K2BiSbS4 (P2/m) was studied in r2SCAN+rVV10, where its closest Sb–S contact distance equals 2.79 Å, its closest Bi–S contact distance equals 2.83 Å and its closest K–S contact distance equals 3.14 Å.
Within r²SCAN, ordered CeW0.5Mo0.5N3 (P21/c) is found to have a L* value of 71, a CIELAB red-green coordinate a* of 0.00, a CIELAB b* of 1 and a chroma in the CIE L*a*b* colour space of 1.
Mg8Ag2Au (C2/m) was studied in r²SCAN, where its DOS(E_F) (with SOC) equals 0.31 per eV per atom.
Within r²SCAN, ScMg (P4/nmm) is found to have a hydrostatic bulk modulus of 48.0 GPa.
PbGeS3 (P21/c) was studied in r2SCAN+rVV10, where its mean Pb Bader volume equals 26.4 Å^3, its mean Ge Bader volume equals 12.6 Å^3 and its mean S Bader volume equals 28.4 Å^3.
Within r²SCAN, Rb5TcO4F2 (Amm2) is found to have an electric field gradient V_zz at Tc of -3.58 ×10²¹ V/m², a Tc quadrupolar asymmetry parameter η_Q of 0.16, a Tc NQCC (absolute value) of 11.2 MHz, a highest zero-field quadrupole resonance frequency of the Tc nuclei of 1.85 MHz, an electric field gradient V_zz at F of 1.02 ×10²¹ V/m² and a F quadrupolar asymmetry parameter η_Q of 0.94.
Within r²SCAN, MgRh2SnO6 (R3) is found to have a second-order elastic constant C11 of 331 GPa, a second-order elastic constant C12 of 158 GPa, a second-order elastic constant C13 of 156 GPa, a second-order elastic constant C33 of 254 GPa, a second-order elastic constant C44 of 119 GPa and a second-order elastic constant C14 of -17.5 GPa.
SrPdAuAl2 (P4/nmm) was studied in r²SCAN, where its interband part of Im ε(ω) at a photon energy of 3 eV equals 4.0 and its interband part of Im ε(ω) at a photon energy of 5 eV equals 4.6.